## 4H-strontium manganite
r2SCAN+U+rVV10 results
net spin moment: 0.0 μB/atom

## tetragonal Au2 In1 Tb2 (space group P4/mbm)
r2SCAN+rVV10 results
remark: 4f moments left out
net spin moment: 0.0 μB/atom

## rhombohedral Mo1 Pd4 (space group R$\bar{3}$m)
r2SCAN+rVV10 results
net spin moment: 0.0 μB/atom

## tetragonal Bi1 Pd5 Se2 (space group I4/mmm)
r2SCAN results
net spin moment: 0.0 μB/atom

## monoclinic chromium metaphosphate (space group Cc)
r2SCAN+U+rVV10 results
remark: the magnetic order is undecided
net spin moment: 0.2 μB/atom

## Cs2UF7 (space group P21/c)
r2SCAN+rVV10 results
remark: the magnetic order is undecided
net spin moment: 0.1 μB/atom

## hexagonal Ni1 Sb2 Sc6 (space group P$\bar{6}$2m)
r2SCAN results
net spin moment: 0.5 μB/atom

## rhombohedral aluminum selenate (space group R$\bar{3}$)
HSE06 results
net spin moment: 0.0 μB/atom